formula & space group & system & theory & remark & tungsten-183 principal hyperfine parameter of least magnitude [MHz] & ¹⁸³W A-tensor principal component with the second-largest absolute value [MHz] & ¹⁸³W principal hyperfine coupling constant of largest magnitude [MHz] \\
\hline
monoclinic hafnium oxide & P2$_1$/c & W-Mg pair (W$_{\mathrm{Hf}}$–Mg$_{\mathrm{Hf}}$), charge +1, spin 1/2, about C1 symmetry, nucleus: W with 7 O at 1.80 to 2.24 Å, part of the defect, 3.7 Å from the atom with the most spin & HSE06 & transition-metal guests' couplings missed their lab check; this charge is never the stable one; the PAW potential made test molecules' isotropic parts too large; the isotropic part lacks core polarization; in a test radical the isotropic part was over 25% off the all-electron value & -0.10 & -0.17 & -0.22 \\